DFT results

At the RPBE + transition-state theory with a kT/h prefactor level, an O vacancy near the interface of a-SiO2 on ML MoS2 (4.5 Å into the amorphous SiO2 from interface 1, total charge 0, reaction: Si-Si + H2O → Si-OH + H-Si) (remark: one path at one site in one model; may include a change elsewhere in the stack; the products have a lower arrangement; not checked against measurements) shows a common logarithm of the zero-point-corrected back-reaction rate in s⁻¹ at 125 °C of -19.8 and a common logarithm of the zero-point-corrected back-reaction rate in s⁻¹ at 400 °C of -6.2.
At the HSE06 + transition-state theory with a kT/h prefactor level, an O vacancy near the interface of orthorhombic HfO2(100) on amorphous SiO2 (5.0 Å into the amorphous SiO2 from interface 1, total charge 0, reaction: Si-Si + H2O → Si-OH + H-Si) (remark: one path at one site in one model; may include a change elsewhere in the stack; the products have a lower arrangement; not checked against measurements) shows a common logarithm of the zero-point-corrected back-reaction rate in s⁻¹ at 125 °C of -17.6 and a common logarithm of the zero-point-corrected back-reaction rate in s⁻¹ at 400 °C of -4.9.
According to r2SCAN + transition-state theory with a kT/h prefactor, a Si dangling bond backed by two O and one Si near the SiO2/Si(001) interface (model 2) (0.9 Å into the amorphous SiO2 from interface 1, total charge 0, reaction: Si-F + H2O → Si-OH + HF) (remark: one path at one site in one model; the products have a lower arrangement; not checked against measurements) has a common logarithm of the zero-point-corrected back-reaction rate in s⁻¹ at 125 °C of 1.8 and a common logarithm of the zero-point-corrected back-reaction rate in s⁻¹ at 400 °C of 6.5.
According to HISS + transition-state theory with a kT/h prefactor, a gallium dangling bond back-bonded to three arsenic atoms near the interface of Al2O3 with the (110) surface of In0.5Ga0.5As (1.2 Å into the In0.5Ga0.5As from interface 1, the upper (110) face of In0.5Ga0.5As against Al2O3, total charge 0, reaction: Ga-H + H2O → Ga-OH + H2) (remark: one path at one site in one model; the products have a lower arrangement; not checked against measurements) has a common logarithm of the zero-point-corrected back-reaction rate in s⁻¹ at 125 °C of 1.6 and a common logarithm of the zero-point-corrected back-reaction rate in s⁻¹ at 400 °C of 6.4.
At the HISS + transition-state theory with a kT/h prefactor level, vacant O site near the junction of HfO2 with the (001) surface of Ge (2.4 Å into the amorphous HfO2 from interface 1, the upper (001) face of Ge against HfO2, total charge +1, reaction: H in the O vacancy → the vacancy + H on a nearby anion) (remark: one path at one site in one model; the vacancy has moved by the end; more than one step, with one saddle converged; a lower spin state wasn't relaxed; not checked against measurements) shows a common logarithm of the zero-point-corrected back-reaction rate in s⁻¹ at 125 °C of -26.2 and a common logarithm of the zero-point-corrected back-reaction rate in s⁻¹ at 400 °C of -10.0.
According to HSE06 + transition-state theory with a kT/h prefactor, an N(Si)2 dangling-bond defect near the interfaces of Si3N4 with the polar faces of Al0.25Ga0.75N (4.8 Å into the amorphous Si3N4 from interface 2, the N face, (000-1), of Al0.25Ga0.75N against Si3N4, total charge 0, reaction: N-H → bare N + H on a nearby anion) (remark: one path at one site in one model; not checked against measurements) has a common logarithm of the zero-point-corrected back-reaction rate in s⁻¹ at 125 °C of 9.9 and a common logarithm of the zero-point-corrected back-reaction rate in s⁻¹ at 400 °C of 11.4.
At the r2SCAN + transition-state theory with a kT/h prefactor level, an O3≡Si• dangling bond near the SiO2/Si0.75Ge0.25(110) interface, with the Si0.75Ge0.25 pseudomorphically strained to Si (4.3 Å into the amorphous SiO2 from interface 2, total charge 0, reaction: Si-H + HF → Si-F + H2) (remark: one path at one site in one model; the products have a lower arrangement; not checked against measurements) shows a common logarithm of the zero-point-corrected back-reaction rate in s⁻¹ at 125 °C of -18.5 and a common logarithm of the zero-point-corrected back-reaction rate in s⁻¹ at 400 °C of -5.4.
At the HISS + transition-state theory with a kT/h prefactor level, a regular (non-defect) O atom near the Si4O5N2-on-Si(001) interface (0.2 Å into the Si from interface 1, total charge +1, reaction: H in a bond of the channel → H on the interface's O) (remark: one path at one site in one model; an end point may not be fully relaxed; more than one step, with one saddle converged; not checked against measurements) shows a common logarithm of the zero-point-corrected back-reaction rate in s⁻¹ at 125 °C of -1.3 and a common logarithm of the zero-point-corrected back-reaction rate in s⁻¹ at 400 °C of 4.8.
According to HSE06 + transition-state theory with a kT/h prefactor, Al2O3/GaN(0001) interface with a nearby nitrogen vacancy (6.1 Å into the GaN from interface 2, the N face, (000-1), of GaN against Al2O3, total charge +2, reaction: H in the N vacancy → the vacancy + H on a nearby anion) (remark: one path at one site in one model; the products have a lower arrangement; not checked against measurements) has a common logarithm of the zero-point-corrected back-reaction rate in s⁻¹ at 125 °C of 2.4 and a common logarithm of the zero-point-corrected back-reaction rate in s⁻¹ at 400 °C of 6.9.
According to r2SCAN + transition-state theory with a kT/h prefactor, a Si dangling bond (backed by two Si and one O) near the interface of Al2O3 on Si(001) (0.6 Å into the Si from interface 1, the upper (001) face of Si against Al2O3, total charge 0, reaction: Si• + H2S → Si-SH + H) (remark: one path at one site in one model; the bonds that change differ from those named; the released atom ends up bonded, not free; only one step of a longer route, starting from an intermediate; not checked against measurements) has a common logarithm of the zero-point-corrected back-reaction rate in s⁻¹ at 125 °C of 10.8 and a common logarithm of the zero-point-corrected back-reaction rate in s⁻¹ at 400 °C of 11.9.
According to r2SCAN + transition-state theory with a kT/h prefactor, Si DB with Si_2O backbonding near the HfSiO4/Si(001) interface (0.6 Å into the Si from interface 2, the lower (001) face of Si against HfSiO4, total charge 0, reaction: Si• + H2S → Si-SH + H) (remark: one path at one site in one model; the bonds that change differ from those named; the released atom ends up bonded, not free; not checked against measurements) has a common logarithm of the zero-point-corrected back-reaction rate in s⁻¹ at 125 °C of 3.0 and a common logarithm of the zero-point-corrected back-reaction rate in s⁻¹ at 400 °C of 7.3.
According to r2SCAN + transition-state theory with a kT/h prefactor, the dangling bond of a carbon antisite (top-layer silicon site, bonded to three carbon atoms) near the polar-face 4H-SiC–SiO2 interface of model 4 (0.9 Å into the 4H-SiC from interface 1, the Si face, (0001), of 4H-SiC against SiO2, total charge -1, reaction: C-H → bare C + H in a nearby bond) (remark: one path at one site in one model; the bonds that change differ from those named; the products have a lower arrangement; the same calculation in HSE06 missed its lab check) has a common logarithm of the zero-point-corrected back-reaction rate in s⁻¹ at 125 °C of -2.0 and a common logarithm of the zero-point-corrected back-reaction rate in s⁻¹ at 400 °C of 4.3.
According to HISS + transition-state theory with a kT/h prefactor, a Ge dangling bond (backed by three O) near the interface of GeO2 on Ge(001) (3.7 Å into the amorphous GeO2 from interface 2, total charge 0, reaction: Ge-H + HCl → Ge-Cl + H2) (remark: one path at one site in one model; not checked against measurements) has a common logarithm of the zero-point-corrected back-reaction rate in s⁻¹ at 125 °C of -15.9 and a common logarithm of the zero-point-corrected back-reaction rate in s⁻¹ at 400 °C of -3.9.
At the r2SCAN + transition-state theory with a kT/h prefactor level, oxygen vacancy near the a-Al2O3/a-SiO2 interface (0.9 Å into the amorphous SiO2 from interface 1, total charge 0, reaction: Si-Si + a free H atom → Si• + H-Si, or a bridge of H) (remark: one path at one site in one model; not checked against measurements) shows a common logarithm of the zero-point-corrected back-reaction rate in s⁻¹ at 125 °C of 10.4 and a common logarithm of the zero-point-corrected back-reaction rate in s⁻¹ at 400 °C of 11.6.
At the HSE06 + transition-state theory with a kT/h prefactor level, V_O near the SiO2/Al0.25Ga0.75N interface on the polar faces of Al0.25Ga0.75N (3.0 Å into the amorphous SiO2 from interface 1, the metal face, (0001), of Al0.25Ga0.75N against SiO2, total charge 0, reaction: Si-Si + H2O → Si-OH + H-Si) (remark: one path at one site in one model; may include a change elsewhere in the stack; more than one step, with one saddle converged; not checked against measurements) shows a common logarithm of the zero-point-corrected back-reaction rate in s⁻¹ at 125 °C of -21.4 and a common logarithm of the zero-point-corrected back-reaction rate in s⁻¹ at 400 °C of -7.2.
According to HSE06 + transition-state theory with a kT/h prefactor, a near-interface N-Ga3 dangling bond for HfO2 on GaN(0001) (1.2 Å into the GaN from interface 2, the N face, (000-1), of GaN against HfO2, total charge 0, reaction: N• + H2 → N-H + H) (remark: one path at one site in one model; the released atom ends up bonded, not free; the products have a lower arrangement; not checked against measurements) has a common logarithm of the zero-point-corrected back-reaction rate in s⁻¹ at 125 °C of -15.0 and a common logarithm of the zero-point-corrected back-reaction rate in s⁻¹ at 400 °C of -3.3.
According to RPBE + transition-state theory with a kT/h prefactor, a near-interface Ga dangling bond with three N back-bonds at SiO2 on both polar faces of GaN (0.7 Å into the GaN from interface 1, the Ga face, (0001), of GaN against SiO2, total charge 0, reaction: among the atoms of Ga-H + H′2, a step that breaks Ga-O, Ga-H and H-H and forms Ga-H and H-H) (remark: one path at one site in one model; a more direct path may be much lower; the products have a lower arrangement; not checked against measurements) has a common logarithm of the zero-point-corrected back-reaction rate in s⁻¹ at 125 °C of 11.0 and a common logarithm of the zero-point-corrected back-reaction rate in s⁻¹ at 400 °C of 12.0.